G0W0@ωB97X-D3(BJ)//ωB97X-D3(BJ) gives gaseous Se(NH2) (name: amidoselenium) (remark: not checked against measurements) a binding energy of occupied level 7 counted down from the HOMO, degenerate levels counted once of 14.7 eV, a binding energy of occupied level 8 counted down from the HOMO, degenerate levels counted once of 18.0 eV, a binding energy of occupied level 9 counted down from the HOMO, degenerate levels counted once of 20.7 eV, a binding energy of occupied level 10 counted down from the HOMO, degenerate levels counted once of 21.5 eV and a binding energy of occupied level 11 counted down from the HOMO, degenerate levels counted once of 28.0 eV.

HSE06 predicts that tetragonal (P42/nmc) Hf0.5Zr0.5O2 with Ba on 3.12% of the cation sites and Ta on 6.25% of the cation sites (stress-free, one quasi-random Zr15Hf14Ta2BaO64 cell) (remark: not checked against measurements; the tetragonal cell is distorted, and is tetragonal only on average) has a calculated electronic band gap (counting any defect levels) of 5.49 eV.

r²SCAN with semicore states gives an O atom (bonded to 4 Zn at 1.96 to 2.00 Å) (the lower in coupling of 2 such) in amorphous Ga-Zn oxide (Ga:Zn = 1:5) (defect-free, quenched sample 4) (remark: such values missed their lab check; a learned potential made the glass) a C_Q(¹⁷O) of -1.69 MHz.

PBEsol ΔSCF on r²SCAN+rVV10 geometries predicts that a surface O atom (bonded to H and 2 Zr, and to Al of the adsorbate; 0.1 Å above the adsorbate-free surface's top heavy atom) beside the adsorbed product of the step O-H* + AlCl3 → O-AlCl2* + HCl on monoclinic ZrO$_{2}$(001) hydroxylated to 7.5 bridged OH groups/nm² (coverage 0.93 × 10¹⁴ cm⁻²) (remark: its lab check passed, but had no case like this; the product may have lower forms) has an O 1s binding energy (referenced to the vacuum level of the adsorbate-free surface, calibrated to one measured line) of 537.16 eV and an O 1s binding energy shift relative to the substrate peak of 2.03 eV.

PBEsol with a finer k-mesh on r²SCAN+rVV10 geometries gives a shorted capacitor of wurtzite Al0.67Sc0.33N (0001) on Mo(110) and under Ru(0001) (8 cation planes thick, ordered alloy with zigzag chains of the rarer cation, bcc Mo and hcp Ru strained to fit the film, abrupt single-domain model, polarized toward the top interface) (remark: the same calculation in HSE06 missed its lab check) an electron Schottky barrier height with polarization pointing away from the interface of 0.84 eV, an E$_{C}$ − E$_{F}$ at the interface that the polarisation points towards of 1.34 eV, a hole SBH at the interface on the tail side of the polarization vector of 2.03 eV and a hole barrier Φ$_{h}$ at the interface with positive bound polarization charge of 1.53 eV.

HSE06 gives interstitial Re inside the layer in free-standing monolayer 2H-WSe2 (remark: the same atoms are lower as another defect; such sites, shapes and spins missed their lab check) a net spin magnetic moment (q = 0) of 1 μB, a nearest-neighbour Re–Se distance in charge state 0 of 2.46 Å, a Bader charge of the Re atom in charge state 0 of 0.41 e, a net spin magnetic moment (q = -1) of 0.0 μB, a nearest-neighbour Re–W distance in charge state -1 of 2.22 Å and a Bader charge of the Re atom in charge state -1 of 0.25 e.

PBEsol predicts that migration of the Hf interstitial in zinc blende indium phosphide (F-43m) (path: the lowest for long-range travel, charge +4) (remark: the same calculation in r2SCAN missed its lab check) has a migration volume ΔV$_{m}$ = ∂E$_{m}$/∂P of 2.1 Å3, a ∂E$_{m}$/∂ε$_{biax}$ in the (001) plane, tensile strain positive of -8 meV/%, a min. dE_m/dε over orientations (uniaxial stress ∥ [110], tensile ε > 0) of -29 meV/% and a highest change in migration barrier per unit tensile strain over all orientations, uniaxial stress along [110] of 21 meV/%.

ωB97M-V/C-PCM//B3LYP-D4 gives the aqueous Sc(OH)$_{2}$(H$_{2}$O)-OSc(OH)$_{2}$(H$_{2}$O) + H$_{2}$O$_{2}$ reaction (Sc–O cleaved, etchant O–O bond preserved, Sc$_{2}$O$_{3}$ cluster model) (3 extra explicit H2O, [etchant] = 1 M, incoming ligand coordinates to the metal first) (remark: this method missed its lab check; the metal has fewer neighbors than in many solids, so may react far more easily than its film; the metal may hold too few waters; ωB97M-V's barriers on metals are below measured ones; forms with a further bridge, which can be much lower, were left out) a Gibbs free energy barrier at 25 °C (largest rise from the reactants or any preceding minimum, including off-path minima) of 42.4 kJ/mol and a base-10 logarithm of the per-bond Eyring rate in s⁻¹ at 25 °C and an etchant concentration of 1 mol L⁻¹ of 5.4.

HSE06 gives oxygen interstitial near the heterointerface of an amorphous HfO$_{2}$ film on amorphous In$_{2}$O$_{3}$ (2.4 Å into the amorphous HfO$_{2}$ layer from interface #1, charge-+2 geometry bonded to 1 Hf + 2 O, charge--2 geometry bonded to 2 Hf + 2 In) (remark: one site in one model; the defect moves or rebonds away from this site) a net spin moment, q = -2 of 0.00 μB, a distance from the O atom to its nearest bonded neighbor, In, in the -2 charge state of 2.094 Å and a net atomic charge on the O atom from IAO population analysis, charge state -2 of -0.82 e.

harmonic transition-state theory on rev-vdW-DF2 predicts that the reaction Co(iPr-dad)2* → Co(iPr-dad)* + iPr-dad* on Si-terminated CoSi2(111) precovered with 5.4 Cl per nm² (1.49 nm² cell, iPr-dad: 1,4-diisopropyl-1,4-diazabutadiene) (remark: this method missed its lab check on clean surfaces' barriers; DFT didn't follow the whole path; may be too fast, as any rise to the separated fragments isn't counted) has a lg(k$_{fwd}$/s⁻¹) at 200 °C of -6.9, a lg(k$_{fwd}$/s⁻¹) at 300 °C of -3.3, a lg(k$_{fwd}$/s⁻¹) at 400 °C of -0.8 and a log10 of the unblocked reaction probability per gas-surface encounter at 300 °C (no blocking by the layer) of -7.7.

r2SCAN predicts that the recoil ejection of O from the surface of bare anatase TiO2(001) (O atom 0.01 Å below the topmost atom, with 2 O-Ti bonds to the surface, recoil along the outward surface normal, 1.28 nm² cell, 0 K) (remark: not checked against measurements) has an energy to remove a neutral O atom to infinity without relaxation of 8.67 eV.

RPBE-D3//r²SCAN+rVV10 gives B$_{2}$H$_{6}$ on clean hexagonal La$_{2}$O$_{3}$(0001) (molecular adsorption, coverage 0.83 nm⁻²) (remark: not checked against measurements; at best metastable, as a reacted form is lower in r2SCAN+rVV10) an adsorption energy, negative when adsorption is favourable of -0.32 eV.

harmonic transition-state theory on r²SCAN+rVV10//rev-vdW-DF2 gives the reaction Rh(acac)(CO)2* + O* → Rh(CO)2* + CH3C(O)2CHC(CH3)O* on Rh(100) (acac: acetylacetonate) (remark: the same calculation in rev-vdW-DF2 missed its lab check on barriers; only an estimate, as no saddle converged) a log10 of the forward rate constant in site⁻¹ s⁻¹ at 200 °C and unit coverages of -16.5, a log10 of the forward rate constant in site⁻¹ s⁻¹ at 300 °C and unit coverages of -11.3, a log10 of the forward rate constant in site⁻¹ s⁻¹ at 400 °C and unit coverages of -7.7 and a base-10 logarithm of the per-site reverse rate constant in s⁻¹ at 300 °C and unit coverages of -3.8.

r2SCAN gives zirconium interstitial in amorphous Ti$_{38}$B$_{25}$N$_{37}$ (initially placed in the largest voids and relaxed, averaged over sites) (remark: this method missed its lab check; a learned potential made the glass; some hops don't start from their lowest state; other atoms move most in some hops; single hops understate the barrier to diffusion) a single-hop diffusion barrier, easiest hop of 1.53 eV and a transition-state solution energy for the easiest hop, relative to bulk zirconium of 0.28 eV.

binary-encounter-Bethe (BEB) theory on G0W0 levels//ωB97X-D3(BJ) gives gaseous RhFCl2 (name: dichlorofluororhodium) (remark: not checked against measurements) a peak value of the total electron ionisation cross-section Q$_{ion}$ of 12.9 Å² and an electron energy at the ionization cross section maximum of 82 eV.

ωB97M-V/C-PCM//B3LYP-D4 predicts that aqueous Ge-Ge bond cleavage of GeH-Ge by HF$_{2}$⁻, ten-atom germanium cage capped with H, corner site, as on the (111) face (cluster model) (direct reaction in 1 M etchant without forming an adduct, 3 extra explicit solvent waters) (remark: this method missed its lab check) has a free energy of the pre-reaction complex with respect to the isolated reactants at 25 °C of 40.1 kJ/mol, an intermediate free energy referenced to the free reactants (bond broken, entering group bonded to the centre, 25 °C) of 140.7 kJ/mol, a Gibbs free energy change from the isolated reactants to the second transition state (hydrogen transfer) at 25 °C of 145.2 kJ/mol and a relative free energy of the product complex (PC) at 25 °C, with the sum of the isolated reactants set to zero of 61.0 kJ/mol.

PBEsol predicts that a single Cu adatom on one layer of pseudomorphic Ru on Pt(111) (remark: the same calculation in r2SCAN+rVV10 missed its lab check on metal adatoms; the added element's arrangement is assumed) has an E$_{b}$ of the adatom relative to the free atom (negative = bound) of -3.960 eV.

TASK on r²SCAN geometries predicts that α-Ga2O3 (R-3c) with F on 1.04% of the O sites (6.5×10²⁰ cm⁻³) (periodic array of neutral dopants, at the undoped r2SCAN lattice, no spin-orbit coupling) (remark: not checked against measurements) has a band velocity at the Fermi surface normalized to the undoped band's (corrected for the dopant array's band folding) of 1, an unfolded spectral weight at the Fermi level of 99 %, a proportion of the band's wavefunction weight on F sites at E = E$_{F}$ of 0.3 % and a wavefunction weight of the undoped band on the replaced atom at k$_{F}$ of 0.5 %.

r²SCAN with semicore states predicts that a Zn atom (bonded to 4 O at 1.87 to 2.08 Å) in amorphous Ga-Zn oxide (Ga:Zn = 1:2) (defect-free, quenched sample 7) (remark: such values missed their lab check; a learned potential made the glass) has a C_Q(⁶⁷Zn) of -31.5 MHz.

HSE06 gives the complex formed by a Cl atom occupying a C lattice site and a P atom occupying a Si lattice site ($\mathrm{Cl_{C}}$–$\mathrm{P_{Si}}$) in 4H-silicon carbide (P6$_{3}$mc) (4H polytype, charge +1, spin 1/2, on the hexagonal site of C and the hexagonal site of Si, about Cs symmetry, nucleus: C with 4 Si at 1.83 to 1.90 Å, 1.83 Å from the atom with the most spin) a smallest-magnitude principal value of the ¹³C hyperfine tensor of 25.7 MHz, an intermediate-magnitude principal value of the ¹³C hyperfine tensor of 25.9 MHz, a ¹³C hyperfine tensor eigenvalue with the largest absolute value of 30.3 MHz and a core polarisation term of the ¹³C isotropic HFCC of 0.38 MHz.

LAK on r²SCAN geometries predicts that a Zn atom (bonded to 4 O; 2.50 Å from the defect) at interstitial H (charge -1; as a hydroxyl; nearest metals Zn at 2.5 Å, Zn at 2.5 Å, In at 2.7 Å, In at 2.9 Å and Zn at 3.0 Å) in amorphous indium zinc oxide with an atomic In:Zn ratio of 1:2 (remark: such values missed their lab check; a learned potential made the glass; it may ionize in a larger cell; metals trap two of the electrons, and in HSE06 such forms are almost never as stable as charge +1; includes a lasting rearrangement of the glass) has a C_Q(⁶⁷Zn) of 18.1 MHz.

HSE06 ΔSCF on r²SCAN+rVV10 geometries predicts that an F atom (in F5Mo; bonded to Mo; one of 2 alike) of reacted MoF6 (split into F5MoO (with O from the slab, on In) and F (on In)) on clean (111) facet of bixbyite-structured In$_{2}$O$_{3}$ (coverage 0.56 × 10¹⁴ cm⁻²) (remark: its lab check passed, but had no case like this; other products may be lower; less sure, as electrons probably drifted into a level that the hole pulls down) has a F 1s binding energy (referenced to the vacuum level of the adsorbate-free surface, calibrated to one measured line) of 691.23 eV.

HSE06+D3(BJ) gives an O vacancy near the a-SiO$_{2}$/monolayer-MoS$_{2}$ interface (2-coordinated site (all Si) in amorphous SiO$_{2}$, 6.5 Å away from interface 2) (remark: one site in one model; one charge is only metastable; a nearby site is lower; a lower state of another sort isn't counted; not converged with the cell's size; this method missed its lab check) a (+1/0) charge transition level above the VBM of monolayer MoS$_{2}$ of -2.19 eV, an adiabatic (+1/0) trap level below the monolayer MoS$_{2}$ conduction band of 4.31 eV, an ε(+1/0) − E$_{VBM}$, a-SiO$_{2}$ of 0.55 eV and a trap level (+1/0) below E$_{C}$ of a-SiO$_{2}$ of 6.92 eV.

PBEsol ΔSCF on HSE06 geometries predicts that an O atom (bonded to 3 Si at 1.75 to 1.76 Å; 4.2 Å from the defect's centre; 3.1 Å into the amorphous SiO2 from the interface at the Si face (0001) of 4H-SiC) at an O vacancy (charge +1; spin moment 1 μB; 5.4 Å into the amorphous SiO2 from the interface at the C face (000-1) of 4H-SiC) in a stack of nitrided SiO$_{2}$ on the (0001) and (000-1) faces of 4H-SiC (remark: atoms' shifts narrowly missed their lab check; one small model of the interface; the mean of any spin-split line; the carrier is trapped on other atoms nearby; not converged with the cell's size) has an O 1s BE shift (reference: mean peak position inside the amorphous SiO$_{2}$, defect absent) of 1.76 eV.

r²SCAN molecular dynamics gives the recoil ejection of HfCl4 from the surface of initially bare amorphous HfO2, then modified (added HCl: 7.5 per nm²) (kick along the outward normal to the group HfCl4 as a whole with ligands that it shared with its neighbours, which has 2 Hf-Cl and 2 Cl-Hf bonds to the surface and whose Hf lies 2.09 Å below the highest atom, 1.19 nm² cell at 0 K) (remark: not checked against measurements; may be off, as the trajectory didn't conserve energy well; a learned potential made the glass; the threshold for a recoil of one of its atoms alone could be quite different) a threshold recoil energy E$_{th}$ of 3.94 eV and an E$_{th}$(recoil)/E$_{removal}$(frozen atoms) of 0.86.

r²SCAN+rVV10 predicts that the reaction Ge-Se + HF → Ge-F + H-Se of one molecule with one Ge-Se bond in GeSe (amorphous) (for cleavage of one 2.55 Å bond selected for a low transition-state energy, where the attacked Ge has 2 Se neighbors and the departing Se has 2 Ge neighbors, with an Ge–Se–Ge angle of 107°) (remark: this method missed its lab check on reaction energies; a learned potential made the glass; the attacked bond doesn't fully break) has a Gibbs free energy of reaction at 25 °C with each gas at 1 bar of 0.19 eV, a Gibbs free energy of reaction at 400 °C with each gas at 1 bar of 0.72 eV and a Gibbs free energy of reaction at 900 °C with each gas at 1 bar of 1.38 eV.

rev-vdW-DF2//r²SCAN+rVV10 gives the reaction Ga* + F* + H(Me2amd)(g) → Ga(Me2amd)* + HF(g) (Me2amd = N,N'-dimethylacetamidinate) at a top Ga atom (originally bonded to 6 F) on GaF$_{3}$ (01-12) facet at its site of sixfold coordination (2.01 nm² supercell) (remark: not checked against measurements) a ΔE of ligand uptake of -1.42 eV.

RPBE//r²SCAN+rVV10 gives the etch step *Al + *OH + HF(g) → *Al-F + H2O(g) (HF turning OH into H2O; once the site has reacted with 1 HF) on clean α-Al$_{2}$O$_{3}$(1-102) surface (cell area 1.22 nm²) (remark: not checked against measurements; a better way to the gas may need less; a lower path may exist) an overall barrier height (greatest energy of any state above any preceding one, desorption steps included) of 1.86 eV.

rev-vdW-DF2 with HSE06 band edges predicts that Au on Y's site in YAl3N4 (Cm) (an ordered alloy, with the pure elements as reservoirs) (remark: not checked against measurements) has a formation energy for E$_{F}$ in the middle of the band gap of 5.85 eV and a favored charge state for the Fermi level at the gap center of -1 e.

HSE06 predicts that Ge on Ga's site next to interstitial N in wurtzite GaN (P63mc) (charge +1, spin 1/2, about C1 symmetry) has a total spin population on the Ga atoms of 0.04 electrons, a total spin population on the Ge atoms of 0.02 electrons and a total spin population on the N atoms of 0.94 electrons.

PBEsol at r²SCAN's lattice gives the complex formed by a N atom occupying an As lattice site and a Se atom occupying an As lattice site ($\mathrm{N_{As}}$–$\mathrm{Se_{As}}$) in zinc blende gallium arsenide (charge +1, Cs symmetry, local vibrational mode: the highest of 3) a harmonic vibrational frequency (64-site supercell, single k-point) of 454 cm-1.

RPBE//rev-vdW-DF2 predicts that the reaction CH$_{3}$CH* → CH$_{3}$* + CH* on Al/Cu-terminated θ-CuAl$_{2}$(101) (remark: the surface itself rearranges) has a barrier height from the adsorbed reactant to the transition state of 1.67 eV.